Computed values

r2SCAN+rVV10 run on 5-fold site of α-AlF₃(011̄2), ligand transfer F* + BBr3 → Br* + BFBr2, which hands Br to a top Al atom (originally bonded to 5 F), 1.92 nm² cell finished: Bader charge of the reacting F at the TS = -0.88 e, Bader charge of the reacting B at the TS = 2.02 e, Bader charge of the reacting Br at the TS = -0.76 e
r2SCAN+rVV10 run on RuAl(110), terrace coverage 1.0 F/nm², etch step *AlF + *F → AlF2(g) (the Al is an adatom, and takes F from the terrace), 1.00 nm² cell (remark: r2SCAN+rVV10's magnetism here may be an artefact) finished: Bader charge of the reacting F at the TS = -0.89 e
r2SCAN+rVV10 run on fluorinated (101̄0)-oriented wurtzite ZnO, fluorine areal density 11.9×10¹⁴ cm⁻², ligand transfer F* + HCl → Cl* + HF, which hands Cl to a top Zn atom (originally bonded to 4 F and 1 O), 1.34 nm² cell (remark: the surface is metastable, as it has a lower form) finished: Bader charge of the reacting F at the TS = -0.73 e, Bader charge of the reacting H at the TS = 0.51 e, Bader charge of the reacting Cl at the TS = -0.50 e
r2SCAN+rVV10 run on Nb(110) with 0.8 F/nm² on the terrace, etch step *NbOF + *F → NbOF2(g) (the Nb is an adatom, and takes F from the terrace), 1.23 nm² cell finished: Bader charge of the reacting F at the TS = -0.81 e
r2SCAN+rVV10 run on InF3(01-12), ligand transfer F* + Hacac → acac* + HF, which hands acac to a top In atom (originally bonded to 6 F), 1.17 nm² cell finished: Bader charge of the reacting F at the TS = -0.75 e, Bader charge of the reacting H at the TS = 0.76 e
r2SCAN+rVV10 run on W(110) with 8.0 F/nm² on the terrace, etch step *WOF + *F → WOF2(g) (the W is an adatom, and takes F from the terrace), 1.13 nm² cell (remark: other bonds change too; the saddle may be that of another motion) finished: Bader charge of the reacting F at the TS = -0.72 e